Computed values

TiVCP [P-6m2] | r2SCAN meta-GGA | calculated band gap: 0.00 eV